When rhombohedral iron trifluoride (space group R-3c) is calculated with r²SCAN (remark: not the ground state), the cell length a is 5.022 Å and the c-axis lattice parameter is 13.46 Å. Measurements on it find a = 5.21, c = 13.32 Å (VF3 type).
When ScNbIr6B (space group F-43m) is calculated with GGA-PBE, the cell length a is 8.039 Å.
We ran PBE+D3(BJ) on TlGaSeTe (space group R3m) and found that its cell length a is 4.110 Å, its c-axis lattice parameter is 24.49 Å, its mass per unit volume is 6.684 g/cm³, its avg. NN distance rNN is 2.674 Å and its average layer spacing d_avg is 8.162 Å.
We ran r²SCAN on the Na(K) defect in KO3Br (space group R3m) (sublattice concentration 1/7) and found that its cell length a is 5.906 Å, its c-axis lattice parameter is 8.280 Å, its average distance from the dopant site to its 9 nearest neighbors is 2.879 Å and its relative change in volume per atom is -0.580 %.
When IrPt2NiSi4 (space group Pm) is calculated with GGA-PBE, the cell length a is 5.453 Å, the length of lattice vector b is 3.521 Å, the c-axis lattice parameter is 6.001 Å, the mass per unit volume is 10.86 g/cm³, the avg. NN distance rNN is 2.396 Å and the average distance between Ir and its 10 nearest neighbours is 2.652 Å.
We ran GGA-PBEsol on GeBiTe2 (space group P2/m) and found that its cell length a is 4.529 Å, its length of lattice vector b is 4.245 Å, its c-axis lattice parameter is 6.182 Å, its mass per unit volume is 7.555 g/cm³, its avg. NN distance rNN is 3.091 Å and its β angle of the conventional unit cell is 96.95 degrees.
When the Ti(Al) defect in YAl2N3 (space group P-3m1) (sublattice concentration 1/8) is calculated with GGA-PBE, the cell length a is 3.096 Å, the c-axis lattice parameter is 7.629 Å, the average distance from the dopant site to its 6 nearest neighbors is 2.136 Å and the relative change in volume per atom is 0.321 %.
We ran GGA-PBE on ZrFePdSi2 (space group I-4m2) and found that its cell length a is 3.861 Å, its c-axis lattice parameter is 9.968 Å, its mass per unit volume is 6.922 g/cm³, its avg. NN distance rNN is 2.461 Å and its shortest interatomic distance is 2.326 Å.
We ran GGA-PBEsol on Sn2GeSi (space group R3m) and found that its cell length a is 4.281 Å and its c-axis lattice parameter is 20.96 Å.
When the Hf(Zr) defect in ZrWCO (space group R3m) (sublattice concentration 1/7) is calculated with GGA-PBEsol, the cell length a is 3.130 Å, the c-axis lattice parameter is 16.46 Å, the average distance from the dopant site to its 6 nearest neighbors is 2.197 Å and the relative change in volume per atom is -0.058 %.
When the W(Fe) defect in Li2FeTe2 (space group P-4m2) (16.7% W substitution) is calculated with GGA-PBE (remark: not the ground state), the cell length a is 4.411 Å, the c-axis lattice parameter is 6.649 Å, the average distance from the dopant site to its 4 nearest neighbors is 2.687 Å and the relative change in volume per atom is 0.287 %.
When Mg2Zn (space group C2/c) is calculated with GGA-PBE, the cell length a is 8.918 Å, the length of lattice vector b is 5.300 Å, the c-axis lattice parameter is 5.951 Å, the mass per unit volume is 3.218 g/cm³, the avg. NN distance rNN is 2.918 Å and the β angle of the conventional unit cell is 123.2 degrees.
We ran r²SCAN on the Al(Sn) defect (12-fold site) in Remeika phase Ca3Rh4Sn13 (sublattice concentration 1/26) and found that its cell length a is 9.745 Å, its average distance from the dopant site to its 12 nearest neighbors is 3.292 Å and its relative change in volume per atom is -0.381 %.
We ran GGA-PBE on SnGe (space group P-3m1) and found that its cell length a is 4.363 Å, its c-axis lattice parameter is 7.292 Å, its mass per unit volume is 5.286 g/cm³, its avg. NN distance rNN is 2.656 Å and its closest contact distance among atoms other than hydrogen is 2.621 Å.
We ran GGA-PBEsol on Sc substituting for Ta in TiTaC (space group Imma) (25% Sc) and found that its cell length a is 6.133 Å, its length of lattice vector b is 6.172 Å, its c-axis lattice parameter is 8.589 Å, its average distance from the dopant site to its 3 nearest neighbors is 2.228 Å and its relative change in volume per atom is 2.756 %.
We ran GGA-PBE on MnO2 (space group P42nm) and found that its cell length a is 4.434 Å and its c-axis lattice parameter is 2.865 Å.
When BaHfFe2Si2 (space group P4mm) is calculated with GGA-PBE, the cell length a is 3.953 Å and the c-axis lattice parameter is 7.848 Å.
When tetragonal bismuth oxide bromide (space group P4/nmm) is calculated with r²SCAN+D3(BJ), the cell length a is 3.918 Å, the c-axis lattice parameter is 8.201 Å, the mass per unit volume is 8.043 g/cm³, the avg. NN distance rNN is 2.607 Å and the average layer spacing d_avg is 8.201 Å. As measured, it has a = 3.92, c = 8.09 Å (PbFCl type) and a density of 8.08 g/cm³ (tetragonal, 298 K).
We ran GGA-PBEsol on the O(N) defect (site 1 of 2) in Hf5CN4 (space group R-3m) (8.33% O substitution) and found that its cell length a is 3.197 Å, its c-axis lattice parameter is 39.05 Å, its average distance from the dopant site to its 6 nearest neighbors is 2.342 Å and its relative change in volume per atom is 0.122 %.
When In2Ga2AlAs5 (space group R3m) is calculated with GGA-PBEsol, the cell length a is 4.124 Å and the c-axis lattice parameter is 50.61 Å.
We ran GGA-PBEsol on the Se(Cl) defect in rock-salt lithium chloride (sublattice concentration 1/27) and found that its cell length a is 5.088 Å, its average distance from the dopant site to its 6 nearest neighbors is 2.627 Å and its relative change in volume per atom is 0.896 %.
We ran GGA-PBE on Ge substituting for B in AlBAs2 (space group R3m) (1 in 7) and found that its cell length a is 3.793 Å, its c-axis lattice parameter is 18.76 Å, its average distance from the dopant site to its 4 nearest neighbors is 2.572 Å and its relative change in volume per atom is 4.174 %.
We ran PBE+D3(BJ) on the Bi(S) defect (site 1 of 3) in SnTi2S6 (space group P-3m1) (4.17% Bi substitution) and found that its cell length a is 3.486 Å, its c-axis lattice parameter is 17.06 Å, its average distance from the dopant site to its 3 nearest neighbors is 2.987 Å and its relative change in volume per atom is 1.020 %.
We ran r²SCAN on the P(B) defect in ThB2C (space group R-3m) (sublattice concentration 1/12) and found that its cell length a is 6.745 Å, its c-axis lattice parameter is 11.60 Å, its d_avg (doped site to nearest atom) is 1.689 Å and its relative change in volume per atom is 2.712 %.